transition-state theory on PBEsol with r2SCAN+rVV10's prefactor predicts that a single Ru adatom at an A step (with a square microfacet) of Ir(111) (remark: the same calculation in r2SCAN+rVV10 missed its lab check on barriers; functionals disagree on its spin) has a hopping rate per path for step descent at 25 °C of 1.1 s⁻¹, a hopping rate per path for step descent at 100 °C of 340 s⁻¹, a hopping rate per path for step descent at 250 °C of 230000 s⁻¹ and a hopping rate per path for step descent at 400 °C of 8.4e+06 s⁻¹.

transition-state theory on rev-vdW-DF2//r2SCAN+rVV10 (no better than guessing on published processes) gives the initial uptake of (1-ethyl-1,4-cyclohexadiene)(ethylbenzene)ruthenium after the inhibitor trimethoxy(propyl)silane (100 Pa; a full layer wherever it stays) on bare TiN(100) compared with a-Si3N4 terminated by 4.3 NH2 and 4.3 NH groups per nm² (partial pressure of the precursor: 10 Pa) (remark: this method missed its lab check on sticking probabilities; first steps on ideal surfaces, not a film's selectivity; one patch of a glass that a learned potential made; the limits are for a further step that takes 1 s or no time; the slab has a lower form; this approach missed its lab check on selectivity) a lower bound on log10 of the TiN(100):Si3N4 uptake-rate ratio at 150 °C of 5.5, a lower bound on log10 of the TiN(100):Si3N4 uptake-rate ratio at 250 °C of 4.7, a lower bound on log10 of the TiN(100):Si3N4 uptake-rate ratio at 350 °C of 4.2, an upper bound on log10(r_TiN(100)/r_Si3N4) at 150 °C of 11.6, an upper bound on log10(r_TiN(100)/r_Si3N4) at 250 °C of 8.9 and an upper bound on log10(r_TiN(100)/r_Si3N4) at 350 °C of 7.2.

PBE0-D3(BJ)/SMD//B3LYP-D4 gives the aqueous cleavage of the Si-Si bond of SiH(OH)-SiH2 in the ring SiH(OH)(SiH2)3 (a cluster model of amorphous silicon) by HF (3 further explicit waters, etchant at 1 mol/L, associative path) (remark: this method missed its lab check; the change with temperature is unreliable) a log10 k (Eyring, per bond, k in s⁻¹, 80 °C, 1 M etchant) of 3.3.

optB88-vdW//r2SCAN+rVV10 predicts that the reaction [S]* + HfCp2Cl2 → Cl* + [S]Hf(C5H5)2Cl* (HfCp2Cl2 = dichlorobis(cyclopentadienyl)hafnium) at a full inhibitor layer of butanethiol (bound by BuSH → C4H9* + S* + ½ H2; 2.7 per nm²) on bare (110) face of tungsten (1.48 nm² of surface per supercell) (remark: not checked against measurements) has a reaction energy with the products still adsorbed, referenced to the separated reactants of -0.17 eV.